## Nb2Re2S7Te (space group Pm), +1.5% uniaxial strain along [010]
rVV10 results
calculated energy band gap: 0.3 eV

## SrCd<sub>2</sub>As<sub>2</sub> (space group P-3m1), uniaxial strain ε = +1.6% along [0001]
HSE06@PBE results
calculated energy band gap: 0.7 eV

## MnGeO<sub>2</sub> (space group Cmc2<sub>1</sub>), (010)-plane biaxial strain: -2%
HSE results
calculated energy band gap: 2.4 eV

## rock-salt indium nitride
r²SCAN results
calculated energy band gap: 0.4 eV
experiment: InN (phase not stated): band gap 0.7 eV (typical value)

## MgSn2O3 (space group C2/m), -3% biaxial strain in the (001) plane
r2SCAN+rVV10 results
calculated energy band gap: 1.6 eV

## V<sub>2</sub>PtPdGa<sub>2</sub> (space group P-6m2)
HSEsol results
remark: not the ground state; doubtful
calculated energy band gap: 0.0 eV

## In2SnSi3O11 (space group P1)
rev-vdW-DF2 results
calculated energy band gap: 2.1 eV

## In4BiS3 (space group I4/mmm), at 6 GPa
HSE results
calculated energy band gap: 0.0 eV

## NbW<sub>2</sub>AlC<sub>2</sub> (space group P6<sub>3</sub>/mmc)
GGA-PBEsol results
calculated energy band gap: 0.0 eV

## Ba<sub>2</sub>AlSnAs (space group P2<sub>1</sub>/m)
HSE results
calculated energy band gap: 0.5 eV

## Y<sub>2</sub>BiO<sub>2</sub> (space group I4/mmm), uniaxial strain ε = +2.4% along [100]
HSE results
calculated energy band gap: 0.0 eV
experiment: unstrained Y2BiO2 (I4/mmm): band gap 0 eV (a metal, no gap)

## ZrVS<sub>2</sub>Se<sub>2</sub> (space group P-6m2)
HSE results
calculated energy band gap: 0.0 eV